First-principles data

AuNiF6 (#148) was studied in r2SCAN, where its total magnetic moment per atom equals 0.12 μB per atom.